First-principles data

Compound; Symmetry; Functional; Remark; Mean first-shell distance at the Te site [Å]
C4MnNTe5; C2/c; rVV10; -; 2.102
C18H8N4Te2; C2/m; r2SCAN+D3(BJ); -; 2.119
C2H8CdI2N4Te2; P21/c; HSE06+D3; -; 2.108
Te2I; C2/m; rev-vdW-DF2; -; 2.984
manganese titanium vanadium telluride (MnTiVTe4); Cm; DFT-PBEsol; not the ground state; 2.739
CsNa2TaTeSe3; Cm; hybrid DFT (HSE06); -; 2.638
BaSbTe2F; P21/c; r2SCAN+D3(BJ); -; 2.826
C5FeTe5; C2/c; r2SCAN+rVV10; -; 1.908